{"formula": "hexagonal MoTe2", "case": "phosphorus interstitial defect (P_i), atoms exchanged with reservoirs of the pure elements", "xc": "rev-vdW-DF2 with HSE06 band edges", "remark": "a lower state may be missing; not checked against measurements", "defect formation energy at mid-gap [eV]": 0.83, "most stable charge state with the Fermi level at midgap [e]": 1}
{"formula": "CoAl(110) with a mixed Al/Co surface termination, covered by an acac adlayer", "case": "1.6 nm² cell, acac: acetylacetonate", "xc": "RPBE//rev-vdW-DF2", "remark": "not checked against measurements; may include the slab's own magnetism", "mean formation energy per adsorbate at 3.1 per nm², referenced to CH4(g), H2O(g) and H2(g) [eV]": 6.80}
{"formula": "Si_Al substitution in the W(110)/amorphous Al2O3/W(110) sandwich containing 6.2 extra O per nm²", "case": "in amorphous Al2O3, 3.1 Å from the outermost electrode layer at interface 1, site with 4 O nearest neighbours, areal density 8.8×10¹³ cm⁻²", "xc": "hybrid DFT (HSE06)", "remark": "one site in one model; a hybrid's energy for a metal is a doubtful reference; not checked against measurements", "formation energy at the electrode's Fermi level (against Si and fcc Al) [eV]": 1.23}
{"formula": "gas-phase dissociative ionization e⁻ + GeH3(NMe2) → GeH2(NMe2)⁺ + H + 2 e⁻", "xc": "PBE0-D3(BJ)//ωB97X-D3(BJ)", "remark": "not checked against measurements", "thermochemical onset at 0 K [eV]": 9.70}
{"formula": "thermal ALD of MoSi2 on Si-terminated tetragonal MoSi2(112) from MoOCl4, then Si2H6", "case": "doses: 10 Pa for 2 s then 100 Pa for 10 s, with 5 s purges", "xc": "a mean-field microkinetic model on RPBE//rev-vdW-DF2 (worse than guessing on published processes)", "remark": "this model missed its lab check; some by-products' volatility is assumed; saturation is unsure, as dense layers rebuild the surface; etching, with solid SiO2 favoured; that may be false, as this functional puts deposition too far uphill; etching may be this functional's error", "net growth per cycle (GPC) of Mo at 200 °C [atoms/nm²]": -0.60, "net growth per cycle (GPC) of Si at 200 °C [atoms/nm²]": -1.2}
{"formula": "bare Rh(111) surface", "case": "surface Rh atom (bonded to 9 Rh, and to O of the adsorbate; 0.1 Å above the adsorbate-free surface's top heavy atom; one of 3 alike) beside intact adsorbed Si(OEt)4, surface coverage 1.01 nm⁻²", "xc": "r2SCAN ΔSCF on r2SCAN+rVV10 geometries", "remark": "its lab check passed, but had no case like this", "Fermi-referenced Rh 3d5/2 XPS binding energy calibrated to a single measured peak [eV]": 306.89, "XPS chemical shift of Rh 3d5/2 from the substrate component [eV]": -0.33, "Rh 3d5/2 CLS in the initial-state approximation, relative to the substrate peak [eV]": -0.36, "Rh 3d5/2 final-state shift vs. the substrate line [eV]": 0.03}
{"formula": "P21/c HfO2 with 6.25% of the cations replaced by Y, charge-balanced by O vacancies at 1.56% site concentration", "case": "Hf30Y2O63 SQS supercell, one configuration, matched to the polar phase's (111) plane at +1% biaxial strain, own lowest-energy orientation", "xc": "DFT (r2SCAN)", "remark": "not checked against measurements", "shortest cell edge in the pseudocubic setting [Å]": 4.949, "intermediate pseudocubic lattice parameter [Å]": 5.106, "longest pseudocubic lattice parameter [Å]": 5.301}
{"formula": "ScCu4In", "sg": "F-43m", "case": "r2SCAN structure", "xc": "r2SCAN + SOC", "ballistic conductance per unit area across the (001) plane [×10¹⁵ S/m²]": 0.0615, "ballistic conductance per unit area across the (110) plane [×10¹⁵ S/m²]": 0.0646, "ballistic conductance per unit area across the (111) plane [×10¹⁵ S/m²]": 0.0648}
{"formula": "β-Si3N4", "sg": "P63/m, #176", "case": "magnesium–vacancy defect pair (Mg_Si–V_N), on N bonded to 3 Si at 1.73 Å on average, magnetization 0 μB per cell at charge -1 and 1 μB per cell at charge -2", "xc": "DD-r2SCAN", "generalised configuration coordinate offset ΔQ between the -1 and -2 charge states [amu^½ Å]": 2.18, "maximum ionic displacement between the -1 and -2 charge states [Å]": 0.24}
{"formula": "H2S/anatase-TiO2(101), clean surface", "case": "non-dissociative adsorption, θ = 0.86 nm⁻²", "xc": "RPBE-D3//r2SCAN+rVV10", "remark": "not checked against measurements", "adsorption energy (negative if bound) [eV]": -0.64}
{"formula": "Al→Ru substitution (Al in place of Ru) at the Σ3 (112)[1-10] symmetric tilt GB in CsCl-structure RuAl", "case": "antisite atoms at a planar density of 1 per 0.87 nm²", "xc": "RPBE", "remark": "not checked against measurements", "segregation energy at the free surface minus that at the interface per antisite atom (both negative if bound), for the most stable site on either fracture surface [eV]": -1.28}
{"formula": "NiSi", "sg": "Pnma", "case": "Mo on Ni's site", "xc": "DFT (PBEsol)", "remark": "not checked against measurements", "formation energy relative to the most stable Mo site in the extreme Ni-rich limit, where a native defect has zero formation energy [eV]": 0.00, "formation energy relative to the most stable Mo site in the extreme Si-rich limit, where a native defect has zero formation energy [eV]": 0.00, "E_f − E_f,min for Mo sites at mid-range chemical potentials [eV]": 0.00}
{"formula": "gas-phase conversion of MoO2Br2 to MoO2(HCOO)Br via protonolysis by HCOOH with release of HBr", "xc": "transition-state theory with Eckart tunneling on ωB97M-V//ωB97X-D3(BJ)", "remark": "this method missed its lab check on rates", "log₁₀[k∞(100 °C)/(cm³ molec⁻¹ s⁻¹)]": -20.2, "log₁₀[k∞(200 °C)/(cm³ molec⁻¹ s⁻¹)]": -19.0, "log₁₀[k∞(300 °C)/(cm³ molec⁻¹ s⁻¹)]": -18.2, "log₁₀[k∞(400 °C)/(cm³ molec⁻¹ s⁻¹)]": -17.6}
{"formula": "perovskite SrHfO3 with 1 Hf vacancy and 2 O vacancies in 8 formula units", "case": "lowest arrangement found, stress-free, space group P1", "xc": "r2SCAN+rVV10", "remark": "not checked against measurements", "average Sr bond length [Å]": 2.651, "smallest nearest-neighbor distance around Sr [Å]": 2.428, "ECoN(Sr)": 7.2, "largest deviation of Sr from its ideal lattice site [Å]": 0.75, "average Hf bond length [Å]": 2.057, "smallest nearest-neighbor distance around Hf [Å]": 1.878}
{"formula": "the gas-phase ion-pair formation e⁻ + Rh(CO)(PMe3) → Rh(CO)⁻ + PMe3⁺ + e⁻", "xc": "ωB97M-V//ωB97X-D3(BJ)", "remark": "not checked against measurements; far from the other functionals", "thermochemical onset at 0 K [eV]": 8.64}
{"formula": "initially bare Si0.5Ge0.5(100), with buckled dimers (p(2×2)), after adsorbing 13.1 F per nm²", "case": "simulation cell with a 1.23 nm² cross-section parallel to the surface", "xc": "rev-vdW-DF2//r2SCAN+rVV10", "remark": "a rebuilt layer, which a real surface needn't reach; one random arrangement of the alloy; r2SCAN+rVV10 missed its lab check on level shifts", "ΔV_vac relative to the unmodified surface, referenced to the bulk-like potential in the slab interior [eV]": 1.28}
{"formula": "clean (110)-oriented AlAs surface", "case": "reaction AsH2C(CH3)3(g) → AsHC(CH3)3* + H* (dissociative adsorption; AsHC(CH3)3 goes to the Al atom and H to the As atom) at two bonded surface atoms (bare Al and bare As), cell cross-section 1.36 nm² parallel to the surface", "xc": "r2SCAN+rVV10", "remark": "not checked against measurements", "reactant adsorption energy (negative if bound) [eV]": -1.17, "reaction energy with the separated reactants as the zero of energy, to the product [eV]": -0.81}
{"formula": "pristine Cu(111)", "case": "reaction [C4H9S]* + HfI4 → I* + [C4H9S]HfI3 at a full inhibitor layer of butanethiol (bound by BuSH → C4H9S* + ½ H2; 6.1 per nm²), less one molecule per cell,, cell footprint 1.48 nm²", "xc": "optB88-vdW//r2SCAN+rVV10", "remark": "not checked against measurements; the separated products may be too high", "reaction energy from the separated reactants to the separated products [eV]": -0.01}
{"formula": "bare bixbyite Sc2O3(111)", "case": "reaction Sc(acac)* + Hacac(g) → Sc(acac)2* + H* (on O) at a top Sc atom (originally bonded to 5 O), 1.67 nm² cell", "xc": "HSE06-D3(BJ)//r2SCAN+rVV10", "remark": "not checked against measurements; a state may be metastable", "reaction energy of ligand uptake [eV]": -1.80}
{"formula": "amorphous Ga2O3", "case": "Ga atom (neighbours O at 1.86, 1.88, 2.04 and 2.16 Å; H at 1.64 Å; nearest metal Ga at 3.08 Å; 1.64 Å from the defect) at an O vacancy holding two H (charge +2; as one H on metal and a hydroxyl; the missing O was bonded to 3 Ga; nearest metals Ga at 1.8 Å, Ga at 1.8 Å, Ga at 2.6 Å, Ga at 3.1 Å and Ga at 3.5 Å)", "xc": "HSE06 on r2SCAN geometries", "remark": "such values missed their lab check; a learned potential made the glass", "C_Q(⁷¹Ga) [MHz]": 15.0, "electric-field-gradient (EFG) asymmetry η": 0.81}
{"formula": "sinoite (Si2N2O)", "case": "manganese-for-silicon substitution (Mn_Si), ground-state configuration in each charge state", "xc": "DFT (r2SCAN)", "remark": "the supercell may bias an open shell's anisotropy; not checked against measurements", "minimum eigenvalue of the elastic dipole tensor P(q = -1), electron chemical potential at the VBM (positive for a defect that expands the host) [eV]": 4.6, "intermediate principal value of the elastic dipole tensor (positive = expansive) for charge state -1, Fermi level at the VBM [eV]": 9.0, "P_max(q = -1, EF = E_VBM), largest eigenvalue of the elastic dipole tensor (positive = expansion) [eV]": 13.7}
{"formula": "glassy InGaZnO4", "case": "In atom (bonded to 5 O; 3.94 Å from the defect) at an O vacancy holding one H (charge +1; as H on metal; the missing O was bonded to 2 In, 1 Ga and 1 Zn; nearest metals Ga at 2.0 Å, In at 2.3 Å, Zn at 2.3 Å, In at 2.4 Å and Zn at 3.3 Å)", "xc": "DFT (r2SCAN)", "remark": "such values missed their lab check, which had only other elements; a learned potential made the glass", "C_Q(¹¹⁵In) [MHz]": -220, "electric-field-gradient (EFG) asymmetry η": 0.86}
{"formula": "a free-standing (112) film of 8 cation layers cut from tetragonal (P42/nmc) ZrO2", "case": "indexed on a 3.6 × 3.6 × 5.2 Å cell, at -3% biaxial strain, bare", "xc": "r2SCAN+rVV10", "remark": "not checked against measurements; it may have no barrier to the lower form; only metastable", "surface energy (mean of both faces, relative to the equally strained crystal) [J/m²]": 1.86, "energy relative to the unstrained bulk monoclinic (P21/c) phase [meV per cation]": 629.3, "energy relative to the most stable structure found for this film [meV per cation]": 10, "absolute vacuum-level difference between the two surfaces [eV]": 0.00}
{"formula": "[MoO3(C2H4NO2)2]²⁻ anion in water", "case": "distorted octahedral, singlet, ligand bound by 2 amine N and 1 carboxyl O; ligand, in any protonation state: glycinate", "xc": "ωB97M-V/SMD//B3LYP-D4 with no outer waters", "IAO net charge q(Mo) [e]": 1.76, "mean intrinsic atomic orbital charge per glycinate ligand [e]": -0.69, "mean intrinsic atomic orbital (IAO) charge per oxo group [e]": -0.80, "maximum hydrogen IAO charge [e]": 0.333}
{"formula": "reaction Rh(CH2CHCH2)* + H* → Rh* + CH3CHCH2* on Al/Rh-terminated RhAl(110)", "xc": "harmonic transition-state theory on RPBE//rev-vdW-DF2", "remark": "the saddle is only one stage's, and another may be higher; DFT didn't follow the whole path", "log10 of the forward rate coefficient in s⁻¹ per surface site at 200 °C, for unit coverages of the reactants": 2.5, "log10 of the forward rate coefficient in s⁻¹ per surface site at 300 °C, for unit coverages of the reactants": 4.3, "log10 of the forward rate coefficient in s⁻¹ per surface site at 400 °C, for unit coverages of the reactants": 5.6, "log10 kb (s⁻¹ per site, unit coverages) at 300 °C": 8.8}
{"formula": "isolated neutral C–Si diatomic system", "case": "classical trajectories on the repulsive branch of the lowest potential curve found, C impinging on stationary Si, laboratory impact energy", "xc": "scalar-relativistic r2SCAN", "remark": "not checked against measurements", "nuclear stopping cross section per target atom at a projectile energy of 143 eV [eV Å²]": 108, "nuclear stopping cross section per target atom at a projectile energy of 428 eV [eV Å²]": 161, "nuclear stopping cross section per target atom at a projectile energy of 1428 eV [eV Å²]": 224, "nuclear stopping cross section per target atom at a projectile energy of 4283 eV [eV Å²]": 243}
{"formula": "the gas-phase reaction Hf(OMe)3(SH) → Hf(OMe)3 + SH", "xc": "ωB97M(2)//PBE0-D3(BJ)", "remark": "not checked against measurements", "ΔH_diss(298 K) of the bond [kJ/mol]": 399.0}
{"formula": "amorphous HfO2 with 6.7 OH per nm²", "case": "surface O atom (bonded to 2 H and Hf; donating an H bond to O; 1.0 Å below the adsorbate-free surface's top heavy atom) beside reacted HF (split into F (on Hf) and H (on O)), coverage 0.84 per nm²", "xc": "PBEsol ΔSCF on r2SCAN+rVV10 geometries", "remark": "its lab check passed, but had no case like this; one small patch, and a learned potential made the glass; other products may be lower", "binding energy Eb of the oxygen 1s level with respect to the vacuum level of the surface without adsorbates (calibrated to one measured line) [eV]": 538.08, "XPS chemical shift of O 1s from the substrate component [eV]": 3.57}
{"formula": "diamond cubic Si", "sg": "Fd-3m", "case": "interstitial Mn, charge +1, spin 2, about C3v symmetry, nucleus: Si with 4 Si at 2.34 to 2.41 Å and 1 Mn at 2.47 Å, 2.47 Å from the atom with the most spin, mean of 3 alike", "xc": "PBEsol on HSE06 geometries", "Voronoi spin population of the atom [electrons]": 0.082}
{"formula": "InP", "case": "fluorine-for-phosphorus substitution (F_P), 1E20 defects/cm3 of charge +2, F relaxes away from the ideal site, phonon scattering by carriers not included", "xc": "PBEsol (partly with r2SCAN force constants) + T-matrix and Boltzmann transport", "remark": "the same calculation in r2SCAN missed its lab check on dopants that give free carriers; the defect's scattering is probably a little low; rough, as an atom is too loosely held to be harmonic", "phonon thermal conductivity degradation (T = 300 K) [%]": 78, "defect-induced thermal resistivity at 300 K [m K/kW]": 69}
{"formula": "Gd/Nb co-doped tetragonal ZrO2 (P42/nmc) with 12.5% Gd and 12.5% Nb on the cation sites", "case": "zero pressure, one Zr24Gd4Nb4O64 SQS", "xc": "DFT (r2SCAN)", "remark": "not checked against measurements", "shortest cell edge in the pseudocubic setting [Å]": 5.133, "intermediate pseudocubic lattice parameter [Å]": 5.148, "longest pseudocubic lattice parameter [Å]": 5.235}
{"formula": "gas-phase dissociative ionization e⁻ + Se(OH)(OMe) → Se(OH)⁺ + OCH3 + 2 e⁻", "xc": "PBE0-D3(BJ)//ωB97X-D3(BJ)", "remark": "not checked against measurements", "thermochemical onset at 0 K [eV]": 11.38}